Calculated properties

compound, space group, case, theory, remark, formation energy from the elements [eV/atom]
SnPb3Se4 (tin lead selenide), Pm-3m, -, r2SCAN, -, -0.60
Hf8C3N3, Cm, "ordered, space group Cm, 50% unlike pairs", MS2, doubtful: it includes the strain energy of another functional's geometry, -1.22
ordered W0.5Mo0.5Se2, P-6m2, -, LDA, doubtful: it includes the strain energy of another functional's geometry, -0.61
MgAg2SiS4, Aem2, -, optB88-vdW, doubtful: it includes the strain energy of another functional's geometry, -0.77